{"compound": "gas-phase reaction Hf(CH3)2Cp2 + HOSiH2OSiH2OH → Hf(OSiH2OSiH2OH)(CH3)Cp2 + CH4", "system": "second reactant: a molecular model of a pair of neighbouring silanols; surface modeled: silica", "method": "ωB97X-D3(BJ)", "Mayer bond index for the H-C bond formed in the second product": 1.00}
{"compound": "SiH3N(CH3)2* → N(CH3)2* + SiH3* on Si-terminated TaSi2(10-12)", "method": "harmonic transition-state theory on RPBE//rev-vdW-DF2", "remark": "the saddle has no imaginary mode on a rigid slab", "log10 of the forward rate constant in s⁻¹ at 200 °C": 10.1, "log10 of the forward rate constant in s⁻¹ at 300 °C": 10.6, "log10 of the forward rate constant in s⁻¹ at 400 °C": 11.0, "common logarithm of the rate constant of the back reaction in s⁻¹ per site, at 300 °C and unit coverages": 8.9, "log10 of the reaction probability per gas-surface collision at 300 °C": -4.4}
{"compound": "gas-phase dissociative ionization e⁻ + PH2Me → PHMe + H⁺ + 2 e⁻", "method": "B2GP-PLYP-D3(BJ)//ωB97X-D3(BJ)", "remark": "not checked against measurements", "0 K thermochemical threshold energy [eV]": 16.91}
{"compound": "alpha-quartz SiO2", "space_group": "P3221", "system": "vacancy of O next to interstitial H, charge +1", "method": "r²SCAN", "remark": "such values missed their lab check", "mean initial-state O 1s binding energy shift of 2 atoms at 2.1 Å from the defect centre, relative to the pristine crystal [eV]": 1.38, "initial-state O 1s BE shift vs. pristine bulk (one atom, 2.2 Å from defect center) [eV]": 1.27, "initial-state O 1s BE shift vs. pristine bulk (one atom, 3.1 Å from defect center) [eV]": 0.43, "initial-state O 1s BE shift vs. pristine bulk (one atom, 3.4 Å from defect center) [eV]": 0.45, "initial-state O 1s BE shift vs. pristine bulk (one atom, 3.7 Å from defect center) [eV]": 3.40, "initial-state O 1s BE shift vs. pristine bulk (one atom, 3.8 Å from defect center) [eV]": 0.43}